Simulation summary

La3MgAlTe7 (space group P63) by r2SCAN+rVV10 → average Bader volume per La atom 23.5 Å³, average Bader volume per Mg atom 6.5 Å³, average Bader volume per Al atom 7.8 Å³, average Bader volume per Te atom 42.5 Å³